Calculated properties

Crystal & System & Method & Result \\
\hline
gas-phase reaction Si(CH3)2(N(CH3)2)2 + Si(O)(OSiH3)3 → Si(CH2)(CH3)(N(CH3)2)2 + Si(OH)(OSiH3)3 & second reactant: a molecular model of a non-bridging oxygen, which is an Si-O radical; surface modeled: silica & ωB97X-D3(BJ) & R_C–H (reacting bond in reactant 1) 1.10 Å; Mayer bond order of the reacting C-H bond in the first reactant 0.92; Hirshfeld charge q(C) at the first reactant's reaction site -0.24 e \\
reactant complex of the gas-phase abstraction Pt(CH3)2(cod) + OH → Pt(CH2)(CH3)(cod) + H2O & doublet; cod: 1,5-cyclooctadiene & ωB97X-D3(BJ) & C–H separation for the bond that undergoes scission in the reaction 1.10 Å; Mayer bond index of the C-H bond that the reaction cleaves 0.94; oxygen–hydrogen distance for the bond that the reaction forms 2.66 Å; O–H Mayer BO (bond made in the reaction) 0.00 \\
the gas-phase oxidative addition RhCp(CO) + CH4 → RhH(CH3)Cp(CO) & - & ωB97X-D3(BJ) & C···H distance for the cleaved bond in the product 2.36 Å; Mayer bond index for the cleaved C-H bond in the product 0.05; d(Rh–C) of the new bond in the product 2.08 Å; Rh-C Mayer BO (bond formed, product) 0.96; d(Rh–H) of the new bond in the product 1.54 Å; Rh-H Mayer BO (bond formed, product) 0.86 \\
gaseous CH3 & name: methyl radical & ωB97X-D3(BJ) & distance from the carbon centre to a ligand hydrogen atom 1.081 Å; ∠H–C–H 120 degrees \\
reactant complex of the gas-phase abstraction Ni(dmap)2 + OH → Ni(CH3N(CH3)CHCH(CH3)O)(dmap) + H2O & doublet; dmap: 1-dimethylamino-2-propoxide & ωB97X-D3(BJ) & C–H separation for the bond that undergoes scission in the reaction 1.10 Å; Mayer bond index of the C-H bond that the reaction cleaves 0.89; oxygen–hydrogen distance for the bond that the reaction forms 2.47 Å; O–H Mayer BO (bond made in the reaction) 0.00 \\
the transition state of the gas-phase oxidative addition PtCl2(CO)2 + CH4 → PtH(CH3)Cl2(CO)2 & singlet path & ωB97X-D3(BJ) & length of the breaking C–H bond 1.45 Å; Mayer bond index of the breaking C···H bond 0.44; incipient Pt–C bond distance 2.19 Å; Mayer bond order of the forming Pt-C bond 0.55; incipient Pt–H bond distance 1.62 Å; Mayer bond order of the forming Pt-H bond 0.54 \\
gas-phase abstraction Ir(acac)(CO)2 + OH → Ir(CH3C(O)CHC(CH2)O)(CO)2 + H2O & acac: acetylacetonate & ωB97X-D3(BJ) & R_C–H (reacting bond in reactant 1) 1.10 Å; Mayer bond order of the reacting C-H bond in the first reactant 0.95; Hirshfeld stockholder charge of the first reactant's iridium atom 0.09 e; Hirshfeld charge q(C) at the first reactant's reaction site -0.11 e \\
the transition state of the gas-phase abstraction Cu(acac)2 + H → Cu(CH3C(O)CHC(CH2)O)(acac) + H2 & triplet path; acac: acetylacetonate & ωB97X-D3(BJ) & length of the breaking C–H bond 1.32 Å; Mayer bond index of the breaking C···H bond 0.51; H···H distance (forming bond) 0.96 Å; Mayer bond order of the nascent H–H bond 0.49 \\